Simulation summary

crystal  symmetry  case  theory  V/N [Å³/atom]
CoNi3GeSi3  Pm, monoclinic  biaxially strained by +2% in the (010) plane  DFT-LDA  11.8
NdMn2Ge9  C2/c  -  GGA-PBE  19.5